{"compound": "Au(111) bonded to brookite-structured TiO2(001)", "measured": "Au on TiO2 (amorphous): Schottky barrier for electrons = 0.75 eV (303 K, ideality factor 15.6, ALD film, nanostructured Au contacts, I-V)", "method": "r2SCAN+rVV10 with HSE06 band edges", "electron barrier [eV]": 0.967}
{"compound": "Fm-3m Cu(110) on R-3m KYS2(10-14), fit 2", "method": "r2SCAN+rVV10 with HSE06 band edges", "remark": "this method failed a lab check: a barrier's change between two metals on one substrate", "electron barrier [eV]": 0.758, "hole barrier [eV]": 2.49}
{"compound": "R3m NiS(10-11) on P21/m HfS3(001)", "method": "r2SCAN+rVV10 with HSE06 band edges", "remark": "this method failed a lab check: a barrier's change between two metals on one substrate", "electron barrier [eV]": 0.207, "hole barrier [eV]": 1.73}
{"compound": "Pd2Si(10-10)/BeSe(110) contact", "method": "r2SCAN+rVV10 with HSE06 band edges", "remark": "this method failed a lab check: a barrier's change between two metals on one substrate", "electron barrier [eV]": 1.68, "hole barrier [eV]": 1.66}
{"compound": "Mo2C(101)/RbN3(100) contact", "method": "r2SCAN+rVV10 with HSE06 band edges", "remark": "this method failed a lab check: a barrier's change between two metals on one substrate", "electron barrier [eV]": 1.85, "hole barrier [eV]": 3.71}
{"compound": "GeS monolayer/Bi(0001)", "method": "r2SCAN+rVV10 with HSE06 band edges", "remark": "this method failed a lab check: a barrier's change between two contacts, against spectra", "electron barrier [eV]": 1.08, "hole barrier [eV]": 1.32}
{"compound": "WS2 monolayer/Y(0001)", "method": "r2SCAN+rVV10 with HSE06 band edges", "remark": "this method failed a lab check: a barrier's change between two contacts, against spectra", "electron barrier [eV]": 0.521, "hole barrier [eV]": 1.55}
{"compound": "Pt(111)/AlInN2(010) [wurtzite (10-10)] contact", "method": "r2SCAN+rVV10 with HSE06 band edges", "remark": "this method failed a lab check: a barrier's change between two metals on one substrate", "electron barrier [eV]": 1.08, "hole barrier [eV]": 1.43}